Computed values

Q: What does MACE-MPA-0 (machine-learned potential) give for AlScZr2 in P4mm?
A: The shear modulus (Hill average) is 34.79 GPa, the Young's modulus (Hill average) is 92.01 GPa, the elastic constant C11 is 143.2 GPa, the elastic constant C12 is 31.71 GPa, the elastic constant C13 is 81.07 GPa and the elastic constant C33 is 105.2 GPa.

Q: What does PBEsol give for As1 Au1 O5 Zr1 in C2/c (remark: doubtful)?
A: The hole mass (harmonic mean over directions) is 3.565 m_e.

Task: estimate the PBEsol result for chalcopyrite AgInTe2 (+0.75% uniaxial strain parallel to [110]).
Answer: energy relative to the unstrained cell 0.234 meV/atom and uniaxial stress, positive in tension 0.301 GPa

Task: estimate the HSE06 result for indium tin fluoride (InSnF5) in Immm (+1.5% isotropic strain within the (001) plane).
Answer: computed band gap 3.2 eV

Q: What does PET-OMat-S (machine-learned potential) give for Ta4NiIr7 intermetallic in C2/m (-1% isotropic strain within the (001) plane) (remark: without LO-TO splitting)?
A: The top optical phonon is 207 cm⁻¹.

Q: What does TM give for MoPd4 intermetallic in R-3m (-1.5% isotropic strain within the (0001) plane)?
A: The density of states within about 0.2 eV of the Fermi level is 1.293 states/eV per atom, the energy relative to the unstrained cell is 10.11 meV/atom and the mean in-plane stress, positive in tension is -7.352 GPa.

Q: What does BEEF-vdW give for Ca1 Mg1 O6 Sc1 W1 in Cm?
A: The energy of formation is -2.8 eV per atom.

Q: What does PBEsol give for Al1 Cd1 S1 Sb1 in R3m?
A: The bulk modulus is 55 GPa.